Simulation summary

crystal & space group & system & functional & ionization energy [eV] \\
\hline
Cd$_2$MgS$_3$ & Cmc2$_1$ & (0 1 0)-oriented surface, film thickness 10.6 Å & optPBE-vdW & 6.28 \\
AlGa$_3$N$_4$ & R3m & (11$\bar{2}$0)-oriented surface, film thickness 7.9 Å & PBEsol & 5.71 \\
BiBaS$_2$F & P4/nmm & (1 0 0)-oriented surface, film thickness 6.3 Å & PBEsol & 4.32 \\
Pb$_5$S$_2$Se$_3$ & Immm & (0 1 0)-oriented surface, film thickness 12.1 Å & PBEsol & 4.44 \\